First-principles data

Task: estimate the r²SCAN+rVV10 result for co-substituted orthorhombic ZrO$_{2}$ (space group Pbcn, No. 60) with 12.5% Sc occupancy of the cation sites and 6.25% F occupancy of the anion sites (fully relaxed, single Zr$_{28}$Sc$_{4}$O$_{60}$F$_{4}$ SQS).
Answer: effective number of nearest neighbors of F 2.8 and average bond length of F 2.212 angstrom

Q: What does r²SCAN+rVV10 give for P42/nmc-phase ZrO$_{2}$ whose cation sites are 12.5% Gd and whose anion sites are 6.25% F (fully relaxed, single Zr$_{28}$Gd$_{4}$O$_{60}$F$_{4}$ SQS)?
A: The effective number of nearest neighbors of F is 2.6 and the average bond length of F is 2.202 angstrom.

Task: estimate the r²SCAN+rVV10 result for monoclinic (P21/c) ZrO$_{2}$ where La occupies 3.12% of the cation sites and F occupies 1.56% of the anion sites (fully relaxed, single Zr$_{31}$LaO$_{63}$F SQS).
Answer: effective number of nearest neighbors of F 2.7 and average bond length of F 2.235 angstrom

Q: What does r²SCAN+rVV10 give for P42/nmc-phase HfO$_{2}$ whose cation sites are 3.12% Al and whose anion sites are 1.56% F (fully relaxed, single Hf$_{31}$AlO$_{63}$F SQS) (remark: the tetragonal cell is distorted, and is tetragonal only on average)?
A: The effective number of nearest neighbors of F is 1.1 and the average bond length of F is 1.889 angstrom.

Q: What does r²SCAN+rVV10 give for P42/nmc-phase HfO$_{2}$ whose cation sites are 12.5% Y and whose anion sites are 6.25% F (fully relaxed, single Hf$_{28}$Y$_{4}$O$_{60}$F$_{4}$ SQS) (remark: the tetragonal cell is distorted, and is tetragonal only on average)?
A: The effective number of nearest neighbors of F is 2.3 and the average bond length of F is 2.153 angstrom.

Q: What does r²SCAN+rVV10 give for monoclinic (P21/c) ZrO$_{2}$ where Y occupies 6.25% of the cation sites and F occupies 3.12% of the anion sites (fully relaxed, single Zr$_{30}$Y$_{2}$O$_{62}$F$_{2}$ SQS)?
A: The effective number of nearest neighbors of F is 2.9 and the average bond length of F is 2.200 angstrom.

Q: What does r²SCAN+rVV10 give for the antipolar Pbca polymorph of HfO$_{2}$ containing 3.12% gadolinium in its cation sublattice and 1.56% fluorine in its anion sublattice (fully relaxed, single Hf$_{31}$GdO$_{63}$F SQS)?
A: The effective number of nearest neighbors of F is 3.0 and the average bond length of F is 2.206 angstrom.

Task: estimate the r²SCAN+rVV10 result for monoclinic (P21/c) ZrO$_{2}$ where Sc occupies 3.12% of the cation sites and F occupies 1.56% of the anion sites (fully relaxed, single Zr$_{31}$ScO$_{63}$F SQS).
Answer: effective number of nearest neighbors of F 2.9 and average bond length of F 2.195 angstrom